| crystal | system | functional | remark | result |
|---|---|---|---|---|
| interstitial H in amorphous In-Ga oxide (In:Ga = 2:1) | 180-atom sample no. 1 | r²SCAN + transition-state theory | a learned potential made the glass; not checked against measurements | H/D isotope effect on diffusivity (DH/DD) at 100 °C 3.7 |
| a-InGaZnO4 with interstitial H | 168-atom sample no. 8 | r²SCAN + transition-state theory | a learned potential made the glass; not checked against measurements | H/D isotope effect on diffusivity (DH/DD) at 100 °C 1.4; H/D isotope effect on diffusivity (DH/DD) at 200 °C 1.4; H/D isotope effect on diffusivity (DH/DD) at 300 °C 1.4; H/D isotope effect on diffusivity (DH/DD) at 400 °C 1.4 |
| hydrogen interstitial defect in amorphous In-Ga-Zn oxide of metal composition In:Ga:Zn = 1:1:4 | 156-atom sample no. 1 | r²SCAN + transition-state theory | a learned potential made the glass; not checked against measurements | H/D isotope effect on diffusivity (DH/DD) at 100 °C 2.2; H/D isotope effect on diffusivity (DH/DD) at 200 °C 1.8; H/D isotope effect on diffusivity (DH/DD) at 300 °C 1.6 |